According to r2SCAN+rVV10, HfS2 (space group P-3m1) (1T polytype, in shear on (0001) along [1-100], other stresses relaxed) (remark: the indices depend on the axes' setting, which may be turned 180° about c from the usual one) has a bond distance r_Hf–S (bond with the largest elongation, shear strain 0%) of 2.540 angstrom, a bond distance r_Hf–S (bond with the largest elongation, shear strain 1.4%) of 2.540 angstrom, a bond distance r_Hf–S (bond with the largest elongation, shear strain 3.5%) of 2.541 angstrom, a bond distance r_Hf–S (bond with the largest elongation, shear strain 5.2%) of 2.541 angstrom, a bond distance r_Hf–S (bond with the largest elongation, shear strain 6.1%) of 2.541 angstrom and a bond distance r_Hf–S (bond with the largest elongation, shear strain 7%) of 2.541 angstrom.